| Compound | Symmetry | System | measured | Method | Calculated band gap [eV] |
|---|---|---|---|---|---|
| Ag6InAl | R-3 | - | - | HSEsol | 0.00 |
| Sr3BiS4 (100) surface | I4/mmm | 6.0 Å film | - | HSE | 0.00 |
| pyrite-type SiN2 | - | - | - | HSE | 6.89 |
| Zr3TaSe8 | C2/m | - | - | HSE06+D3(BJ) | 0.00 |
| NaCl-type NpAs | - | - | - | OFR2 | 0.00 |
| Mg3Ga (11-20) surface | P-6m2 | 4.8 Å film | - | HSE | 0.00 |
| HfZr2NbS8 | C2/m | - | - | LDA | 0.00 |
| Y2S3 (010) surface | Pnma | 5.7 Å film | bulk Y2S3 (monoclinic, P21/m): band gap = 2.58 eV | HSE | 2.85 |
| TiTaO4 | P2/c | (001) surface, 7.5 Å film | - | r2SCAN+rVV10 | 0.00 |
| MgCd2ZnS4 (11-20) surface | R3m | 8.0 Å film | - | HSE | 3.16 |
| Cs3ReO4 (100) surface | I-42m | 10.1 Å film | - | GGA-PBEsol | 0.69 |
| CaIr2GaSi | - | (100)-oriented film, about 8 Å thick (on the ordered crystal's own axes) | - | HSE | 0.00 |
| Pt8Te | I4/mmm | - | - | r2SCAN+SOC | 0.00 |
| TiNbMo4Ru2 | R-3m | - | - | HSE12s | 0.00 |
| TaMo2S6 | Cm | nanosheet, 2 layers | - | vdW-DF3-opt2 | 0.00 |
| Ba2SbSnP | P21/m | (010) surface, 6.9 Å film | - | HSEsol | 1.25 |
| AuSn5P4 (100) surface | I4/mmm | 5.9 Å film | - | HSEsol | 0.00 |
| KAg3ZrSeS3 | R3m | - | - | HSE | 2.30 |
| Ga2SSeTe | Cm | (010) surface, 7.8 Å film | - | HISS | 2.97 |
| Sc8BiSb3S4 | Fmm2 | - | - | HSE | 0.00 |
| VPd7 | I4/mmm | (100) surface, 5.8 Å film | - | GGA-PBEsol | 0.00 |
| La6In2Sb | - | (10-10)-oriented film, about 8 Å thick (on the ordered crystal's own axes), with Al for the outermost In | - | HSE | 0.00 |
| TaPt2Si3 | - | (010)-oriented film, about 9 Å thick (on the ordered crystal's own axes), with Ti for the outermost Ta | - | GGA-PBEsol | 0.00 |
| Ba2PtGa | R3m | (11-20) surface, 6.7 Å film | - | HSE | 0.00 |